Calculated properties

rVV10 gives NbMoSe₃Te (P3m1) a near-Fermi-level density of states (DOS, window half-width ≈ 0.2 eV) of 0.607 states/eV per atom.

GGA-PBEsol predicts that B2 AgZn has a near-Fermi-level density of states (DOS, window half-width ≈ 0.2 eV) of 0.244 states/eV per atom and a Fermi-surface average of vF of 14.08 10⁵ m/s.

r²SCAN+rVV10 predicts that WMoCo6 (P-6m2) has a near-Fermi-level density of states (DOS, window half-width ≈ 0.2 eV) of 0.642 states/eV per atom, a spin polarization near the Fermi level of 21.39 % and a largest local magnetic moment (spin contribution) of 0.801 Bohr magnetons.

GGA-PBEsol gives TaRhCo₂ (P4/mmm) a near-Fermi-level density of states (DOS, window half-width ≈ 0.2 eV) of 0.842 states/eV per atom and a Fermi-surface average of vF of 3.099 10⁵ m/s.

DFT-LDA gives a free-standing 2D crystal of MoReSe₄ (uniaxial strain of -1.6% in the sheet plane, transverse to the shortest primitive vector) a near-Fermi-level density of states (DOS, window half-width ≈ 0.2 eV) of 0.489 states/eV per atom.

PBE+D3(BJ)-ATM predicts that rock-salt TiN (Fm-3m) (+0.75% biaxial strain in the (001) plane) has a near-Fermi-level density of states (DOS, window half-width ≈ 0.2 eV) of 0.420 states/eV per atom, a Fermi-surface average of vF of 7.064 10⁵ m/s, a strain energy per atom of 2.161 meV atom⁻¹ and an average in-plane stress (tensile positive) of 4.925 GPa.

GGA-PBEsol predicts that rhombohedral bismuth (remark: doubtful) has a near-Fermi-level density of states (DOS, window half-width ≈ 0.2 eV) of 0.081 states/eV per atom.

RPBE+D3 gives Sn₂S₂SeTe (P3m1) ((0001) biaxial strain, ε = -2%) a near-Fermi-level density of states (DOS, window half-width ≈ 0.2 eV) of 0.256 states/eV per atom.

r²SCAN gives B2 TmMg (Pm-3m) a near-Fermi-level density of states (DOS, window half-width ≈ 0.2 eV) of 4.060 states/eV per atom, a Fermi-surface average of vF of 1.002 10⁵ m/s, a spin polarization near the Fermi level of -79.63 % and a largest local magnetic moment (spin contribution) of 1.479 Bohr magnetons.

GGA-PBE gives AgNiAsBr (R3m) (P = 1.5 GPa) a near-Fermi-level density of states (DOS, window half-width ≈ 0.2 eV) of 0.647 states/eV per atom and a Fermi-surface average of vF of 3.320 10⁵ m/s.

GGA-PBE predicts that a free-standing 2D crystal of ScInNb₂S₄Se₄ (both in-plane lattice constants changed by +2%) (remark: doubtful) has a near-Fermi-level density of states (DOS, window half-width ≈ 0.2 eV) of 0.139 states/eV per atom.

AM05 predicts that L12 TiPt₃ (Pm-3m) ((001) biaxial strain, ε = -2.4%) has a near-Fermi-level density of states (DOS, window half-width ≈ 0.2 eV) of 0.388 states/eV per atom, a Fermi-surface average of vF of 2.945 10⁵ m/s, a strain energy per atom of 22.91 meV atom⁻¹ and an average in-plane stress (tensile positive) of -10.74 GPa.

revPBE gives TaNbN₂ (Pmm2) a near-Fermi-level density of states (DOS, window half-width ≈ 0.2 eV) of 0.055 states/eV per atom.

revTPSS predicts that CoNi (Pm-3m) has a near-Fermi-level density of states (DOS, window half-width ≈ 0.2 eV) of 1.531 states/eV per atom, a Fermi-surface average of vF of 2.305 10⁵ m/s, a spin polarization near the Fermi level of -82.66 % and a largest local magnetic moment (spin contribution) of 1.721 Bohr magnetons. Experiment gives CoNi (Fm-3m) an ordered moment of 1.8 μB (for Co, neutron diffraction).

DFT-LDA predicts that CoNi2Cu (P2/m) (-3.6% biaxial strain in the (010) plane, other dimensions held) has a near-Fermi-level density of states (DOS, window half-width ≈ 0.2 eV) of 1.218 states/eV per atom, a Fermi-surface average of vF of 2.495 10⁵ m/s, a spin polarization near the Fermi level of -71.92 % and a largest local magnetic moment (spin contribution) of 1.605 Bohr magnetons.

DFT-LDA predicts that TiTa (Cmmm) (keeping the HfTa lattice) has a near-Fermi-level density of states (DOS, window half-width ≈ 0.2 eV) of 1.989 states/eV per atom and a Fermi-surface average of vF of 3.233 10⁵ m/s.